{"compound": "tetragonal calcium cobalt silicide CaCoSi", "space_group": "P4/nmm", "system": "(100)-oriented surface, 9.7 Å thick", "method": "LDA", "work function [eV]": 3.46}
{"compound": "Ta2RuN3", "space_group": "P-62m", "system": "(10-10) surface, 4.4 Å film", "method": "r2SCAN+SOC", "work function [eV]": 4.67}